With r2SCAN, we obtain for C15 CaPt₂ an average Ca Bader charge of 1.42 e and an average Pt Bader charge of -0.71 e.
Calculations on CaPr2B10O19 in C2 with r2SCAN yield an average Ca Bader charge of 1.66 e, an average Pr Bader charge of 2.35 e, an average B Bader charge of 2.43 e and an average O Bader charge of -1.61 e.
With r2SCAN, we obtain for Bi₂Cu₄S₅ in R3̄m an average Bi Bader charge of 0.97 e, an average Cu Bader charge of 0.59 e and an average S Bader charge of -0.86 e.
Calculations on MgMnGa₄Se₈ in P4̄ with r²SCAN+rVV10 yield an average Mg Bader charge of 1.64 e, an average Mn Bader charge of 1.13 e, an average Ga Bader charge of 1.08 e and an average Se Bader charge of -0.88 e.
With r2SCAN, we obtain for Ti4Rh2In5 in P2/m an average Ti Bader charge of 1.26 e, an average Rh Bader charge of -1.48 e and an average In Bader charge of -0.42 e.
Calculations on BaAg2SnSe2S2 in C2 with r²SCAN+rVV10 yield an average Ag Bader charge of 0.32 e, an average Ba Bader charge of 1.52 e, an average Sn Bader charge of 1.44 e, an average Se Bader charge of -0.83 e and an average S Bader charge of -0.97 e.
Calculations on Cu15Ga in P4/mmm with r2SCAN yield an average Cu Bader charge of -0.02 e and an average Ga Bader charge of 0.26 e.
Calculations on CsNaFeO₃ in Cmcm with r²SCAN+U yield an average Cs Bader charge of 0.82 e, an average Na Bader charge of 0.88 e, an average Fe Bader charge of 1.83 e and an average O Bader charge of -1.17 e.
Calculations on CrP₃O₉ in P2₁/c with r²SCAN+U yield an average Cr Bader charge of 2.04 e, an average P Bader charge of 3.89 e and an average O Bader charge of -1.52 e.
Calculations on KSrBr3 in R-3 with r²SCAN+rVV10 yield an average K Bader charge of 0.85 e, an average Sr Bader charge of 1.59 e and an average Br Bader charge of -0.81 e.
With r2SCAN, we obtain for TiSnO4 in I-4m2 an average Ti Bader charge of 2.38 e, an average Sn Bader charge of 2.64 e and an average O Bader charge of -1.25 e.
With r2SCAN, we obtain for MoFeB in Pnma an average Mo Bader charge of 0.77 e, an average Fe Bader charge of 0.19 e and an average B Bader charge of -0.96 e.
With r2SCAN, we obtain for Ca₃Au₇Si₄ in Imm2 an average Ca Bader charge of 1.44 e, an average Au Bader charge of -0.75 e and an average Si Bader charge of 0.24 e.
With r2SCAN, we obtain for Gd₃Al₂ in P4₂/mnm an average Gd Bader charge of 0.88 e and an average Al Bader charge of -1.32 e.
Calculations on Zr₂Mn₁₇ in Cm with r2SCAN yield an average Zr Bader charge of 1.42 e and an average Mn Bader charge of -0.17 e.
Calculations on BaCu6Te6Se in P2 with r2SCAN yield an average Ba Bader charge of 1.42 e, an average Cu Bader charge of 0.23 e, an average Te Bader charge of -0.35 e and an average Se Bader charge of -0.69 e.
With r²SCAN+U, we obtain for CsNiAcF6 in Imma an average Cs Bader charge of 0.93 e, an average Ni Bader charge of 1.48 e, an average Ac Bader charge of 2.48 e and an average F Bader charge of -0.82 e.
Calculations on Rh₆ZnGa₅ in Cmmm with r2SCAN yield an average Rh Bader charge of -0.65 e, an average Zn Bader charge of 0.53 e and an average Ga Bader charge of 0.68 e.
With r²SCAN+rVV10, we obtain for Sr₁₁InSb₉ in Iba2 an average Sr Bader charge of 1.38 e, an average In Bader charge of 0.16 e and an average Sb Bader charge of -1.70 e.
With r2SCAN, we obtain for LaScMg4 in Cm an average La Bader charge of 0.15 e and an average Sc Bader charge of 0.46 e.
Calculations on BaThSb₂ in R3̄m with r²SCAN+rVV10 yield an average Ba Bader charge of 1.31 e, an average Th Bader charge of 1.87 e and an average Sb Bader charge of -1.59 e.
With r2SCAN, we obtain for double antiperovskite Na₆OSI₂ an average Na Bader charge of 0.85 e, an average O Bader charge of -1.63 e, an average S Bader charge of -1.61 e and an average I Bader charge of -0.92 e.
With r2SCAN, we obtain for Sc2MgAg2Au2In in P-4m2 an average Sc Bader charge of 1.61 e, an average Mg Bader charge of 1.58 e, an average Ag Bader charge of -0.85 e, an average Au Bader charge of -1.66 e and an average In Bader charge of 0.23 e.
Calculations on CaMgHgCl₆ in P3̄1c with r²SCAN+rVV10 yield an average Ca Bader charge of 1.62 e, an average Mg Bader charge of 1.74 e, an average Hg Bader charge of 0.98 e and an average Cl Bader charge of -0.72 e.
With r2SCAN, we obtain for CuPdPtS4 in Imma an average Cu Bader charge of 0.60 e, an average Pd Bader charge of 0.55 e, an average Pt Bader charge of 0.56 e and an average S Bader charge of -0.43 e.
Calculations on Rb₂Ag₃Cl₅ in C2/m with r²SCAN+rVV10 yield an average Rb Bader charge of 0.86 e, an average Ag Bader charge of 0.55 e and an average Cl Bader charge of -0.68 e.
Calculations on ScCu4Zn8 in I4/mmm with r2SCAN yield an average Sc Bader charge of 1.58 e, an average Cu Bader charge of -0.32 e and an average Zn Bader charge of -0.04 e.
Calculations on BaSrCeBiO6 in P-1 with r2SCAN yield an average Ba Bader charge of 1.58 e, an average Sr Bader charge of 1.63 e, an average Ce Bader charge of 2.30 e, an average Bi Bader charge of 2.23 e and an average O Bader charge of -1.29 e.
Calculations on Ag₈Zn₃Al₂ in C2/m with r2SCAN yield an average Ag Bader charge of -0.36 e, an average Zn Bader charge of 0.12 e and an average Al Bader charge of 1.26 e.
Calculations on VMnPtGa in F4̄3m with r2SCAN yield an average V Bader charge of 0.85 e, an average Mn Bader charge of 0.54 e, an average Pt Bader charge of -1.60 e and an average Ga Bader charge of 0.21 e.
Calculations on YBi3S6 in P21/m with r²SCAN+rVV10 yield an average Y Bader charge of 2.04 e, an average Bi Bader charge of 1.36 e and an average S Bader charge of -1.02 e.
With r2SCAN, we obtain for NiCu in P6̄m2 an average Ni Bader charge of -0.05 e and an average Cu Bader charge of 0.05 e.